Simulation summary

DFT-r2SCAN predicts that (111) cleavage through a layer of substitutional Mo on Co sites in CoSi₂ (cobalt disilicide) [No. 225] (fluorite-type structure, 2.05 Mo per nm² or 1 per 4 primitive cells of the plane, neutral cell, cut between atomic planes 1.53 Å apart, with Si outermost on both sides, with Mo in the crystal before cleaving) has a Bader charge of Mo of -0.09 e, a shortest Mo-Si distance of 2.401 Å and an expansion normal to the sheet of 0.11 Å. r2SCAN on r2SCAN+rVV10 geometries gives a surface Mo atom (bonded to 10 Mo, and to 2 C of the adsorbate; level with the adsorbate-free surface's top heavy atom; one of 2 alike) beside intact adsorbed MgCp2 on pristine Mo(110) (coverage 0.89 per nm²) (remark: partly dissociated, with a bond stretched by over 18%) a Bader charge of Mo (ground state) of 0.26 e and a Bader charge of Mo (with the core hole, counting its charge) of -0.21 e. r2SCAN on r2SCAN+rVV10 geometries gives a Mo atom (bonded to 2 O and 2 Cl, and to 2 N of the surface) of intact adsorbed MoO2Cl2 on AlN(101̄0) with one NH₂ on each surface Al atom and one H on each surface N atom (coverage 1.08 per nm²) a Bader charge of Mo (ground state) of 2.53 e. DFT-r2SCAN predicts that Mo at the Si position (Mo_Si) in Ti₃SiC₂ (titanium silicon carbide) [No. 194] has a Bader charge of Mo of -0.55 e, a magnetic moment of Mo of 0.03 μB, a relaxation volume of 4.9 Å³, a shortest Mo-Ti distance of 2.74 Å and a shortest Mo-Si distance of 2.83 Å. DFT-r2SCAN gives Mo diffusing by the vacancy mechanism in TiAl₃ (titanium trialuminide) [No. 139] (starting from Mo on Al's site and a vacancy of Al, whose lowest pair has Mo moved to Ti's site) a Bader charge of Mo (at the transition state) of -1.44 e, a magnetic moment of Mo (at the transition state) of 0 μB, a relaxation volume (at the transition state) of -1.5 Å³, a shortest Mo-Al distance (at the transition state) of 2.69 Å and a shortest Mo-Ti distance (at the transition state) of 2.73 Å. r2SCAN on r2SCAN+rVV10 geometries predicts that a Mo atom (in ClMoO2; bonded to 2 O and Cl, and to S of the surface) of the adsorbed product of the step S-H* + MoO2Cl2 → S-MoO2Cl* + HCl on SH/H-terminated Ge(100)-(2×1) (one of each per dimer, all SH on the same side of the dimer row) (coverage 0.78 per nm²) (remark: the product may have lower forms) has a Bader charge of Mo (ground state) of 2.28 e. r2SCAN on r2SCAN+rVV10 geometries gives a Mo atom (in F5Mo; bonded to 5 F, and to Pt of the surface) of the adsorbed product of the step MoF6 → MoF5* + F* on pristine Pt(111) (coverage 0.94 per nm²) (remark: the program warned about the relaxation's electronic state; the product may have lower forms) a Bader charge of Mo (ground state) of 2.80 e, a Bader charge of Mo (with the core hole, counting its charge) of 2.35 e and an adsorbate's gain of Bader electrons with the core hole (which overstates the charge transfer) of 1.21. DFT-r2SCAN gives a Mo atom (bonded to 1 H at 1.78 Å and 10 Mo at 2.69 to 3.15 Å; bonded to the added H; in the electrode's outer plane) at H on O's site (1.8 Å into the monoclinic HfO2(010) from the electrode's outer plane) in a stack of monoclinic HfO2(010) between Mo(110) electrodes (remark: one small model of the interface; atoms move off their sites) a Bader charge of Mo (ground state) of 0.07 e.